Calculated properties

ωB97X-D3(BJ) gives the gas-phase protolysis Hf(N(CH3)2)3Cp + N2H4 → Hf(N(CH3)2)3(NH2NH) + CpH a reaction entropy ΔS_r (298 K, 1 bar) of 29.1 J/(mol K) and a ΔZPE_rxn of -7.4 kJ mol⁻¹.
r²SCAN on HSE06 geometries gives a substitutional hafnium impurity at the aluminum site (Hf_Al) in AlN (charge -1, spin 1, about Cs symmetry, nucleus: Al with 4 N at 1.87 to 1.91 Å, 3.35 Å from the atom with the most spin) (remark: the ground state is unsure) a ²⁷Al quadrupolar coupling constant of -2.93 MHz and a Voronoi spin population of the atom of 0.011 electrons.
r2SCAN meta-GGA predicts that a free-standing (110) slab, 1.13 nm thick, of CoSi2 (No. 225) (6 atomic layers, with 5 Cl atoms/nm² adsorbed in an ordered layer on the top face) (remark: not checked against measurements) has an adsorption energy per Cl atom relative to ½ Cl2 (negative = bound, no ZPE) of -1.99 eV.
r2SCAN meta-GGA predicts that the yttrium-nitrogen pair (Y_Hf–N_O) in zircon-type HfSiO4 (in its lowest form at each charge) (remark: the pair may not be bound; not checked against measurements) has a relaxation volume (charge state -1, electron reservoir at the VBM) of 11.7 Å3 and a relaxation volume (charge state -1, electron reservoir at the CBM) of 7.7 Å3.
HSE06 hybrid DFT gives a substitutional calcium impurity at the hafnium site (Ca_Hf) in tetragonal HfO2 an off-centre displacement of the Ca atom at charge 0 of 0.11 Å.
TASK predicts that a near-interface Ga vacancy, SiO2 on the polar faces of GaN (0.6 Å into the GaN from interface 1, the Ga face, (0001), of GaN against SiO2, at a site bonded to 3 N + 1 O) (remark: one site in one model; includes a wider rearrangement of the stack; not converged with the cell's size; the same calculation in HSE06 missed its lab check) has a (+3/+1) charge transition level above the VBM of GaN of 0.36 eV.
r²SCAN+rVV10 predicts that the band of the O-H stretch of hydrogen-bonded OH bonded to two Al (the lower in wavenumber of 2 such; one mode per cell) at the reacting site after the step O-H* + (O)2MoF4* → (O)3MoF3* + HF (earlier: MoF6 binds at O-H and loses F as HF, then the grafted group loses F as HF to another O-H) on hydroxyl-terminated α-Al2O3(0001) (15.3 μ-OH/nm²) (1.4 nm² cell) (remark: such values missed their lab check in r2SCAN+rVV10; the product may have lower forms; rough for a hydrogen-bonded group) has an anharmonic wavenumber ν̃_anh (Morse approximation) of 3340 cm⁻¹.
optB88-vdW//rev-vdW-DF2 gives an adlayer of atomic Al on Al-terminated D023-ZrAl3(110) (1.47 nm² cell) (remark: not checked against measurements; lies above a mixture of thinner and denser layers in rev-vdW-DF2) an average formation energy per adsorbate with respect to solid Al, 4.1 adsorbates/nm² of 0.08 eV, an average formation energy per adsorbate with respect to solid Al, 6.1 adsorbates/nm² of 0.05 eV, an average formation energy per adsorbate with respect to solid Al, 8.2 adsorbates/nm² of 0.02 eV, an average formation energy per adsorbate with respect to solid Al, 10.2 adsorbates/nm² of 0.00 eV, an average formation energy per adsorbate with respect to solid Al, 12.2 adsorbates/nm² of -0.02 eV and an average formation energy per adsorbate with respect to solid Al, 14.3 adsorbates/nm² of 0.01 eV.
r²SCAN+rVV10//rev-vdW-DF2 predicts that CH3CCHNCH3* → CH3NCHCCH2* + H* on θ-CuAl2(101) (Al/Cu-terminated) (remark: not checked against measurements; the surface itself rearranges) has a ΔE_r (each adsorbed species calculated separately) of 0.00 eV.
r²SCAN+rVV10 predicts that the reaction Si-H* + Mn(EtCp)2 → Si-Mn(EtCp)* + EtCpH (ligand exchange on a hydrogen-ended surface) on H-terminated Si(100)-(2×1) with one H per dimer atom (1.18 nm² cell) (remark: not checked against measurements; a higher saddle may lie on the way; a spin crossing wasn't calculated; its electronic state is in doubt; the gas's spin state is unsure; the path was followed in a higher electronic state; the saddle covers only a later part of the step) has a ΔE_TS with reactants at infinite separation as reference of 0.23 eV.
r²SCAN with a full core hole predicts that an O atom (neighbours Ga at 1.88 Å (which has 4 O), Zn at 2.06 Å (4 O), Zn at 2.09 Å (4 O), In at 2.17 Å (5 O); 2.38 Å from the defect) at an O vacancy (charge +2; the missing O was bonded to 1 Ga and 3 Zn; nearest metals Zn at 2.2 Å, Ga at 2.3 Å, Zn at 2.5 Å, Zn at 2.6 Å and Ga at 3.1 Å) in amorphous In-Ga-Zn oxide (In:Ga:Zn = 1:3:6) (1 eV broadening, energy scale calibrated to ZnO's measured peak) (remark: not checked against measurements; a learned potential made the glass; includes a lasting rearrangement of the glass) has a σ_peak (O K-edge absorption, 1st of 4 peaks) of 1.35 Mb, an O K-edge XANES peak height (absolute cross section, 2nd of 4 peaks) of 0.81 Mb, an oxygen K-edge X-ray absorption cross section at peak 3 of 4 of 0.45 Mb and a photoabsorption cross-section σ at O K-edge peak 4 of 4 of 0.45 Mb.
HSE06 + one-dimensional multiphonon theory predicts that a missing silicon atom (v_Si) in ZrSiO4 (No. 141) (net spin 2 μB at charge 0 and 1 μB at charge -1) (remark: the same atoms are lower as another defect; from an extrapolated curve; such values missed their lab check badly, and real capture can be far faster) has an electron trapping cross-section at room temperature, direct multiphonon mechanism, trap charge 0 before capture of 1.3e-24 cm², an electron trapping cross-section at 450 K, direct multiphonon mechanism, trap charge 0 before capture of 4.9e-23 cm² and an electron capture coefficient C_n at room temperature by direct multiphonon capture, initial charge state 0 of 7.2e-18 cm³/s.
PBEsol on HSE06 geometries gives an In vacancy with added H (charge 0; 1.7 Å into the amorphous In3GaZn2O8 from the interface; nearest its centre are H at 0.6 Å, O at 1.4 Å and O at 1.6 Å) in a stack of amorphous Al2O3 on amorphous In3GaZn2O8 (remark: atoms' shifts narrowly missed their lab check; one small model of the interface) a defect-induced initial-state Zn 2p core-level shift for one atom 2.8 Å from the defect center of -0.11 eV, a defect-induced initial-state Zn 2p core-level shift for one atom 2.9 Å from the defect center of 0.03 eV, a defect-induced initial-state Al 2p core-level shift for one atom 3.1 Å from the defect center of 0.10 eV, a defect-induced initial-state In 3d core-level shift for one atom 3.3 Å from the defect center of 0.16 eV, a defect-induced initial-state O 1s core-level shift for one atom 3.3 Å from the defect center of 0.06 eV and a defect-induced initial-state In 3d core-level shift for one atom 3.5 Å from the defect center of -0.03 eV.
RPBE at r²SCAN's lattice predicts that Y on La's site next to interstitial H in hexagonal La2O3 (P-3m1) (charge -1, Cs symmetry, local vibrational mode: the 2nd highest of 4) has an ω_harm (70-site cell, 1 k-point) of 947 cm⁻¹.
r²SCAN with HSE06 band edges predicts that the copper interstitial (Cu_i) in ordered Mg0.25Zn0.75Se (No. 215) (an ordered alloy) (remark: a lower state may be missing) has a highest stable charge state of 1 e and a lowest value of q among the stable charge states of 0.00 e.
HSE06 hybrid DFT predicts that the tantalum interstitial (Ta_i) in monoclinic ZrO2 (remark: a lower state may be missing; this method missed its lab check) has a lowest value of q among the stable charge states of -1 e.